## amorphous Al2O3 with 7.2 OH per nm², F atom (bonded to Al of the surface) of reacted MoF6 (split into F5MoO (with O from the slab, with no bond to the surface) and F (on Al)), coverage 0.90 per nm²
r2SCAN ΔSCF on r2SCAN+rVV10 geometries results
remark: not checked against measurements; one small patch, and a learned potential made the glass; the surface is metastable, as it has a lower form; includes a rearrangement of the slab; other products may be lower
ΔBE(F 1s) vs. F bonded to Mo in MoF6(g): -3.46 eV
ΔBE_initial(F 1s) vs. F bonded to Mo in MoF6(g): -3.82 eV
core-hole screening part of the F 1s CLS relative to F bonded to Mo in an isolated MoF6 molecule: 0.36 eV

## Rh(111) (clean surface), F atom (bonded to 3 Rh of the surface; one of 2 alike) of reacted ClF3 (split into Cl (on Rh) and 3 × F (on Rh)), θ = 1.01 nm⁻²
r2SCAN ΔSCF on r2SCAN+rVV10 geometries results
remark: not checked against measurements; other products may be lower
F 1s binding energy plus the adsorbate-free surface's work function, minus the mean 1s binding energy of the inequivalent F atoms bonded to Cl in gaseous ClF3: -5.41 eV
initial-state part of the F 1s shift (relative to F bonded to Cl in gaseous ClF3, the mean over its unlike such atoms, after adding the adsorbate-free surface's work function): -1.70 eV
final-state (screening) part of the F 1s shift (relative to F bonded to Cl in gaseous ClF3, the mean over its unlike such atoms, after adding the adsorbate-free surface's work function): -3.71 eV

## bare, unpassivated (001) surface of the C54 polymorph of TiSi2, F atom (bonded to Ti of the surface; one of 3 alike) of reacted SF6 (split into F3S (on Si) and 3 × F (on Ti)), θ = 0.64 nm⁻²
RPBE ΔSCF on r2SCAN+rVV10 geometries results
remark: not checked against measurements; the thin slab distorts; the surface is metastable, as it has a lower form; other products may be lower
ΔBE(F 1s) vs. F bonded to S in SF6(g) (adsorbate-free surface work function Φ added): -7.17 eV

## Ru(0001)-(2×2) with 0.25 ML of O in hcp sites, F atom (bonded to 2 Ru of the surface) of reacted hexafluorobutadiene (split into F (on Ru) and C4F5 (on O and Ru)), θ = 0.99 nm⁻²
PBEsol ΔSCF on r2SCAN+rVV10 geometries results
remark: not checked against measurements; other products may be lower
F 1s core-electron binding energy (CEBE) shift vs. isolated C4F6 (F attached to C, 1.31 Å from the adjacent heavy atom), with the work function of the surface without adsorbate added: -6.41 eV

## clean (110) surface of NiAl, F atom (bonded to Al of the surface) of reacted SF4 (split into S (on Al and Ni), 2 × F (on Al and Ni) and 2 × F (on Al)), θ = 1.08 nm⁻²
RPBE ΔSCF on r2SCAN+rVV10 geometries results
remark: not checked against measurements; other products may be lower
F 1s binding energy plus the adsorbate-free surface's work function, minus the mean 1s binding energy of the inequivalent F atoms bonded to S in gaseous SF4: -5.06 eV

## amorphous SiO2 with 4.1 Si-CH3 groups/nm², F atom (bonded to Si of the surface) of reacted F2 (split into F (on Si) and CH3F (with CH3 from the slab, with no bond to the surface)), θ = 0.69 nm⁻²
r2SCAN ΔSCF on r2SCAN+rVV10 geometries results
remark: not checked against measurements; one small patch, and a learned potential made the glass; other products may be lower
chemical shift ΔEb of the fluorine 1s binding energy relative to fluorine bonded to fluorine in F2 vapour: -5.09 eV
F 1s core-level shift in the initial-state approximation (referenced to F bonded to F in gas-phase F2): -3.41 eV
F 1s binding-energy shift due to final-state effects (relative to F bonded to F in F2 gas): -1.68 eV

## W(110) (clean surface), F atom (bonded to 3 W of the surface; one of 2 alike) of reacted NF3 (split into N (on W) and 3 × F (on W)), θ = 0.88 nm⁻²
r2SCAN ΔSCF on r2SCAN+rVV10 geometries results
remark: not checked against measurements; other products may be lower
ΔBE(F 1s) vs. F bonded to N in NF3(g) (adsorbate-free surface work function Φ added): -4.86 eV
initial-state component of the F 1s binding energy shift with respect to F bound to N in gaseous NF3, vacuum-referenced by adding the adsorbate-free surface's work function: -0.99 eV
F 1s final-state shift (screening part only) vs. N-bonded F in NF3(g), after adding the adsorbate-free surface work function: -3.87 eV

## clean (110) surface of RuAl, F atom (bonded to Ta; F-Ta 1.88 Å) of intact adsorbed TaF5, θ = 1.00 nm⁻²
r2SCAN ΔSCF on r2SCAN+rVV10 geometries results
remark: not checked against measurements; a charge-transfer final state, so the main line may lie higher
F 1s core-electron binding energy (CEBE) shift vs. isolated TaF5 (F attached to Ta, 1.84 Å from the adjacent heavy atom), with the work function of the surface without adsorbate added: -4.70 eV
final-state (screening) part of the F 1s shift (relative to F bonded to Ta in gaseous TaF5, 1.84 Å from its heavy neighbour, after adding the adsorbate-free surface's work function): -2.55 eV

## TiN(111) covered by 2/3 ML O + 1/3 ML OH, both on the N sites that continue the bulk lattice, F atom (bonded to Ti of the surface; one of 2 alike) of reacted SF6 (split into F4S (with no bond to the surface) and 2 × F (on Ti)), θ = 1.08 nm⁻²
RPBE ΔSCF on r2SCAN+rVV10 geometries results
remark: not checked against measurements; an idealized termination; other products may be lower
ΔBE(F 1s) vs. F bonded to S in SF6(g) (adsorbate-free surface work function Φ added): -6.62 eV

## fluorinated monoclinic HfO2(-111), with 18.3 F per nm², F atom (bonded to Hf of the surface) of reacted F2 (split into 2 × F (on Hf)), coverage 0.76 per nm²
PBEsol ΔSCF on r2SCAN+rVV10 geometries results
remark: not checked against measurements; the surface is metastable, as it has a lower form; other products may be lower
chemical shift ΔEb of the fluorine 1s binding energy relative to fluorine bonded to fluorine in F2 vapour: -4.56 eV

## (100)-oriented Si0.5Ge0.5 in the 2×1 dimer reconstruction with one chemisorbed H at every dimer atom, F atom (in F2N; bonded to N; one of 2 alike) of reacted NF3 (split into F2N (on Ge) and F (on Si)), θ = 0.82 nm⁻²
r2SCAN ΔSCF on r2SCAN+rVV10 geometries results
remark: not checked against measurements; one random arrangement of the alloy; other products may be lower; less sure, as electrons probably drifted into a level that the hole pulls down
ΔBE(F 1s) vs. F bonded to N in NF3(g): -4.39 eV
core-hole screening part of the F 1s CLS relative to F bonded to N in an isolated NF3 molecule: -2.61 eV

## AlN(0001), with NH2 on three in four of the top Al atoms and NH3 on the rest, F atom (bonded to Al of the surface; accepting an H bond from N) of reacted XeF2 (split into Xe (with no bond to the surface), F (with no bond to the surface) and F (on Al)), coverage 1.00 per nm²
PBEsol ΔSCF on r2SCAN+rVV10 geometries results
remark: not checked against measurements; the slab has an unscreened polarization field; other products may be lower
ΔBE(F 1s) vs. F bonded to Xe in XeF2(g): -2.68 eV

## bare a-InGaZnO4, F atom (bonded to Ga and Zn of the surface) of reacted F2 (split into F (on Ga and Zn) and F (on Zn)), θ = 0.86 nm⁻²
PBEsol ΔSCF on r2SCAN+rVV10 geometries results
remark: not checked against measurements; one small patch, and a learned potential made the glass; other products may be lower
chemical shift ΔEb of the fluorine 1s binding energy relative to fluorine bonded to fluorine in F2 vapour: -6.42 eV

## bare NiSi(010), in the setting Pnma, whose b is the shortest axis, F atom (in C4F5; bonded to C; F-C 1.40 Å) of reacted hexafluorobutadiene (split into C4F5 (on Ni and Si) and F (on Si)), coverage 0.89 per nm²
RPBE ΔSCF on r2SCAN+rVV10 geometries results
remark: not checked against measurements; the thin slab distorts; the surface is metastable, as it has a lower form; other products may be lower
F 1s core-electron binding energy (CEBE) shift vs. isolated C4F6 (F attached to C, 1.35 Å from the adjacent heavy atom), with the work function of the surface without adsorbate added: -3.99 eV

## adsorbate-free Si(100) with buckled Si-Si dimers in a p(2×2) arrangement, F atom (bonded to Si of the surface; one of 2 alike) of reacted F2 (split into 2 × F (on Si)), θ = 0.85 nm⁻²
r2SCAN ΔSCF on r2SCAN+rVV10 geometries results
remark: not checked against measurements; other products may be lower
chemical shift ΔEb of the fluorine 1s binding energy relative to fluorine bonded to fluorine in F2 vapour: -6.33 eV
F 1s core-level shift in the initial-state approximation (referenced to F bonded to F in gas-phase F2): -3.07 eV
F 1s binding-energy shift due to final-state effects (relative to F bonded to F in F2 gas): -3.26 eV

## 4H-SiC, point defect F_C, 4H polytype, charge -1, on the C site with 4 Si at 1.88 to 1.90 Å, atom: F with 1 Si at 1.63 Å, part of the defect
r2SCAN ΔSCF results
remark: such values missed their lab check, which had only other elements
F 1s core-level binding energy shift relative to substitutional F on the C site in charge state +1: -1.88 eV
initial-state term of ΔEB(F 1s) (reference: F on the C site, defect charge +1): -1.93 eV
final-state contribution to the F 1s core-level shift relative to F on the C site in charge state +1: 0.05 eV

## bare Ir(111), F atom (bonded to S; F-S 1.67 Å; one of 2 alike) of intact adsorbed SF4, coverage 0.98 per nm²
PBEsol ΔSCF on r2SCAN+rVV10 geometries results
remark: not checked against measurements; at best metastable, as a reacted form is lower
F 1s core-electron binding energy (CEBE) shift vs. isolated SF4 (F attached to S, 1.66 Å from the adjacent heavy atom), with the work function of the surface without adsorbate added: -2.48 eV

## ordered Hf0.5Zr0.5O2 (space group Pc), F_O-F_O associate, polar orthorhombic phase, Hf and Zr in alternate (001) planes, charge -2, on the O site with 2 Zr at 2.04 to 2.16 Å and 1 Hf at 2.13 Å and the O site with 2 Zr at 2.03 to 2.16 Å and 1 Hf at 2.13 Å, atom: F with 1 Hf at 2.10 Å, 2 Zr at 2.12 to 2.31 Å, 4 O at 2.45 to 2.72 Å and 1 F at 2.53 Å, part of the defect
PBEsol ΔSCF on r2SCAN geometries results
remark: such values missed their lab check, which had only other elements
F 1s core-level binding energy shift relative to substitutional F on the O site in charge state +1: -0.50 eV

## β-Si3N4(0001) with 6.0 NH2 and 6.0 NH per nm², F atom (in F4H2NW; bonded to W) of the adsorbed product of the step N-WF5* + NH3 → N-WF4(NH2)* + HF (earlier: WF6 binds at N-H and loses F as HF), coverage 0.67 per nm²
r2SCAN ΔSCF on r2SCAN+rVV10 geometries results
remark: not checked against measurements; the product may have lower forms
ΔBE(F 1s) vs. F bonded to W in WF6(g): -6.03 eV
ΔBE_initial(F 1s) vs. F bonded to W in WF6(g): -4.87 eV
core-hole screening part of the F 1s CLS relative to F bonded to W in an isolated WF6 molecule: -1.16 eV